DFT results

[rev-vdW-DF2] Mg6In2N (Fm-3m): density of states N(E) averaged over approximately E_F ± 0.2 eV = 0.452 states/eV per atom
[LDA] Mo3CuAl2 (Amm2): density of states N(E) averaged over approximately E_F ± 0.2 eV = 0.767 states/eV per atom
[r2SCAN+SOC] AuCu5Sn2 (I4/mmm): density of states N(E) averaged over approximately E_F ± 0.2 eV = 0.294 states/eV per atom
[PBEsol+SOC] V2Ag3Zn (P4/mmm) (remark: not the ground state; doubtful): density of states N(E) averaged over approximately E_F ± 0.2 eV = 1.131 states/eV per atom